Simulation summary

Within PBEsol, LaGaSe<sub>2</sub> (Pmn2<sub>1</sub>, no. 31) is found to have an ε(0) of 26.4.

rhombohedral perovskite LaAlO<sub>3</sub> was studied in SG4, where its ε(0) equals 27.1. When it is measured, the static permittivity is 24 (pseudocubic).

Within PBEsol, MgCd<sub>3</sub>Se<sub>3</sub>S (R3m, no. 160) (remark: doubtful) is found to have an ε(0) of 9.7.

Within PBEsol+D3(BJ), ordered Mg<sub>0.5</sub>Cd<sub>0.5</sub>O (R3m, no. 160) (remark: doubtful) is found to have an ε(0) of 8.4.

Within PBEsol, Ba3SiO5 (I4/mcm) is found to have an ε(0) of 28.2.

Cd<sub>2</sub>SnSe<sub>3</sub>S (Cm, no. 8) was studied in r²SCAN, where its ε(0) equals 9.4.

Na3HCl2 (P-3m1) was studied in r²SCAN, where its ε(0) equals 7.7.

Within r²SCAN, Sr<sub>2</sub>CdPbTe<sub>4</sub> (P2/m, no. 10) is found to have an ε(0) of 32.6.

Within r²SCAN, MgLa<sub>2</sub>SiO<sub>6</sub> (I4/m, no. 87) (+2.4% (001) biaxial strain, out-of-plane dimension fixed) is found to have an ε(0) of 32.0.

Within LDA, ordered Cs<sub>0.5</sub>K<sub>0.5</sub>H (R3m, no. 160) is found to have an ε(0) of 7.5.

Within r²SCAN, K2BaSrI6 (R3) (-1.5% biaxial strain in the (0001) plane) is found to have an ε(0) of 5.7.

Within PBEsol, pyrite-type GeN<sub>2</sub> (Pa-3, no. 205) is found to have an ε(0) of 15.8.